DFT results

Crystal; Symmetry; System; Method; Remark; Result
monoclinic HfO2; P21/c; W on Hf's site next to interstitial O, charge +1, spin 1/2, about C1 symmetry, nucleus: O with 1 O at 2.03 Å and 3 Hf at 2.09 to 2.19 Å, 2.03 Å from the atom with the most spin; PBEsol on HSE06 geometries; this charge is never the stable one; "isotropic ¹⁷O hyperfine coupling a -32.2 MHz; axial ¹⁷O hyperfine coupling b (A∥ = a + 2b) -63.4 MHz; quadrupole coupling eQVzz/h of ¹⁷O -3.89 MHz; net spin on the atom (in its Voronoi cell) 0.391 electrons"
alpha-Al2O3; R-3c; N on O's site next to interstitial Cu, charge +3, spin 3/2, about C1 symmetry, nucleus: O with 4 Al at 1.89 to 2.17 Å and 1 Cu at 1.93 Å, 2.75 Å from the atom with the most spin; r2SCAN on HSE06 geometries; in a test radical the isotropic part was over 25% off the all-electron value; "isotropic ¹⁷O hyperfine coupling a -16.9 MHz; axial ¹⁷O hyperfine coupling b (A∥ = a + 2b) -9.44 MHz"
bixbyite indium sesquioxide; -; gallium–aluminum defect pair (Ga_{In}–Al_{In}), charge +1, spin 1/2, on the In site with 6 O at a mean 2.18 Å and the In site with 6 O at a mean 2.19 Å, about C1 symmetry, nucleus: O with 1 Al at 1.96 Å and 2 In at 2.22 to 2.35 Å, with the most spin; r2SCAN on HSE06 geometries; in a test radical the isotropic part was over 25% off the all-electron value; "isotropic ¹⁷O hyperfine coupling a -89.8 MHz; axial ¹⁷O hyperfine coupling b (A∥ = a + 2b) -109 MHz"
m-zirconium oxide; -; rhodium replacing zirconium (Rh_{Zr}), charge +1, spin 1, about C1 symmetry, nucleus: O with 1 Rh at 1.91 Å and 2 Zr at 2.13 to 2.14 Å, 1.91 Å from the atom with the most spin, mean of 2 alike; PBEsol on HSE06 geometries; -; "isotropic ¹⁷O hyperfine coupling a -3.83 MHz; axial ¹⁷O hyperfine coupling b (A∥ = a + 2b) -8.82 MHz; quadrupole coupling eQVzz/h of ¹⁷O -5.72 MHz; net spin on the atom (in its Voronoi cell) 0.107 electrons"
beta-gallia; -; zinc–iron defect pair (Zn_{Ga}–Fe_{Ga}), charge 0, spin 2, on the Ga site with 4 O at a mean 1.84 Å and the Ga site with 6 O at a mean 2.00 Å, about C1 symmetry, nucleus: O with 1 Fe at 1.75 Å, 1 Zn at 2.03 Å and 1 Ga at 2.05 Å, 1.75 Å from the atom with the most spin; r2SCAN on HSE06 geometries; in a test radical the isotropic part was over 25% off the all-electron value; "isotropic ¹⁷O hyperfine coupling a -8.88 MHz; axial ¹⁷O hyperfine coupling b (A∥ = a + 2b) 7.67 MHz"
hafnium zirconate; Pc, no. 7; tungsten–lanthanum defect pair (W_{Hf}–La_{Zr}), polar orthorhombic phase, Hf and Zr in alternate (001) planes, charge -1, spin 1, about C1 symmetry, nucleus: O with 1 W at 2.06 Å, 2 Zr at 2.14 to 2.25 Å and 1 Hf at 2.26 Å, 2.06 Å from the atom with the most spin; PBEsol on HSE06 geometries; -; "isotropic ¹⁷O hyperfine coupling a 0.92 MHz; axial ¹⁷O hyperfine coupling b (A∥ = a + 2b) 2.75 MHz; quadrupole coupling eQVzz/h of ¹⁷O -2.63 MHz; net spin on the atom (in its Voronoi cell) 0.077 electrons"
cubic Y2O3; Ia-3; Ge on Y's site next to N on O's site, charge +3, spin 1/2, on the Y site with 6 O at a mean 2.28 Å, about C1 symmetry, nucleus: O with 1 Ge at 1.93 Å and 3 Y at 2.35 to 2.40 Å, 2.93 Å from the atom with the most spin; PBEsol on HSE06 geometries; -; "isotropic ¹⁷O hyperfine coupling a -3.97 MHz; axial ¹⁷O hyperfine coupling b (A∥ = a + 2b) -2.82 MHz; quadrupole coupling eQVzz/h of ¹⁷O -4.47 MHz; net spin on the atom (in its Voronoi cell) 0.017 electrons"
hafnium orthosilicate; I4_1/amd, no. 141; vacancy–boron defect pair (V_{O}–B_{Si}), charge +2, spin 1/2, about Cs symmetry, nucleus: O with 1 Si at 1.63 Å and 2 Hf at 2.09 to 2.40 Å, 2.57 Å from the atom with the most spin, mean of 2 alike; r2SCAN on HSE06 geometries; in a test radical the isotropic part was over 25% off the all-electron value; "isotropic ¹⁷O hyperfine coupling a -15.2 MHz; axial ¹⁷O hyperfine coupling b (A∥ = a + 2b) -13.8 MHz"
anatase titania; I4_1/amd, no. 141; chromium replacing titanium (Cr_{Ti}), charge -1, spin 3/2, about D2d symmetry, nucleus: O with 2 Ti at 1.87 to 1.95 Å and 1 Cr at 1.97 Å, 1.97 Å from the atom with the most spin, mean of 4 alike; r2SCAN on HSE06 geometries; in a test radical the isotropic part was over 25% off the all-electron value; "isotropic ¹⁷O hyperfine coupling a -0.01 MHz; axial ¹⁷O hyperfine coupling b (A∥ = a + 2b) 0.81 MHz"
hexagonal lanthanum(III) oxide; -; hydrogen–germanium defect pair (H_{i}–Ge_{La}), charge +1, spin 1/2, about Cs symmetry, nucleus: O with 1 H at 0.98 Å and 5 La at 2.58 to 2.85 Å, 3.28 Å from the atom with the most spin; DD-PBE0 on HSE06 geometries; this charge is never the stable one; "isotropic ¹⁷O hyperfine coupling a -14.8 MHz; axial ¹⁷O hyperfine coupling b (A∥ = a + 2b) -3.73 MHz; quadrupole coupling eQVzz/h of ¹⁷O -7.02 MHz; net spin on the atom (in its Voronoi cell) 0.020 electrons"